Simulation summary

Q: What does HSE06+D3 give for AgAlP4Si2 [I-42m]?
A: The net magnetization is 0.00 μB/atom.

Task: estimate the r2SCAN+rVV10 result for Ge3MgTe4 [Pm-3m].
Answer: net magnetization 0.00 μB/atom